First-principles data

We ran DFT (r2SCAN) on In<sub>3</sub>Ga<sub>2</sub>Al<sub>2</sub>Sb<sub>7</sub> in R3m and found that its lowest optical phonon at the zone centre (negative if imaginary) is 23.77 cm⁻¹, its mean lattice thermal conductivity at 300 K is 12.80 W/(m K), its lattice thermal conductivity across the c axis at 300 K is 14.98 W/(m K), its lattice thermal conductivity along the c axis at 300 K is 8.453 W/(m K) and its mean lattice thermal conductivity at 300 K with a single isotope of each element is 12.97 W/(m K).

When Rb<sub>2</sub>CrF<sub>4</sub> in I4/mmm is calculated with DFT-PBEsol, the volume is 17.2 Å³/atom.

We ran DFT-PBEsol on SrRhGa<sub>6</sub> in P4/mmm and found that its formation energy is -0.47 eV/atom.

When Be<sub>2</sub>Si<sub>2</sub>Bi<sub>3</sub>Sb in C2 is calculated with DFT (LDA) (remark: doubtful: the gap is so narrow that the bands may be inverted), the hole mass (harmonic mean over directions) is 0.113 m_e.

We ran DFT-PBEsol on K<sub>2</sub>ScInO<sub>4</sub> in P2/m and found that its formation energy is -2.22 eV/atom.

When TaNb2CN2 in Cm is calculated with hybrid DFT (HSE06) (remark: doubtful: it includes the strain energy of another functional's geometry), the formation energy is -0.96 eV/atom.

When zirconium disulfide in R-3m is calculated with r2SCAN+rVV10, the lowest optical phonon at the zone centre (negative if imaginary) is 159.9 cm⁻¹.

We ran DFT (r2SCAN) on Ir<sub>4</sub>Cu<sub>3</sub> in R3 (at 10 GPa) and found that its volume is 12.8 Å³/atom.

We ran DFT (r2SCAN) on Na2YInI6 in R3 and found that its volume is 41.4 Å³/atom.

When Sr2In2O2Te3 in C2/m is calculated with hybrid DFT (HSE06), the elastic Debye temperature is 205.5 K.

When CuAgB<sub>2</sub>S<sub>4</sub> in I-4 (+2.4% biaxial strain in the (100) plane) is calculated with r2SCAN+D4, the energy relative to the unstrained cell is 7.836 meV/atom and the mean in-plane stress, positive in tension is 3.445 GPa.

We ran DFT (r2SCAN) on Ag<sub>2</sub>PbSeTe<sub>2</sub> in Cmc2<sub>1</sub> (on the lattice of Ag2SnSeTe2) and found that its mean distance to the nearest neighbour is 2.678 Å and its mean distance from the Pb site to its 4 nearest neighbours is 2.800 Å.

When SnPb3C2Ge2 in Pmm2 (+1.6% biaxial strain in the (001) plane) is calculated with hybrid DFT (HSE06), the density of states within about 0.2 eV of the Fermi level is 0.215 states/eV per atom, the energy relative to the unstrained cell is 4.051 meV/atom and the mean in-plane stress, positive in tension is 1.652 GPa.

We ran hybrid DFT (HSE06) on TiRh<sub>2</sub> in Cmmm (+0.5% biaxial strain in the (001) plane) and found that its computed band gap is 0.00 eV.

When C11b Cr2Al in I4/mmm is calculated with DFT-PBEsol, the volume is 12.2 Å³/atom.

We ran WC on Ti<sub>3</sub>NbRu in R3m and found that its density of states within about 0.4 eV of the Fermi level is 1.098 states/eV per atom.